{"compound": "C12H9FOS2", "space_group": "P21", "method": "r²SCAN+rVV10", "energy separation ΔE to the next valence band [eV]": 0.00}
{"compound": "Rh3PdPt4", "space_group": "I4/mmm", "method": "DFT-r2SCAN", "slope of ln(magnetic moment) vs. ln(volume)": 5.69, "K [GPa]": 239}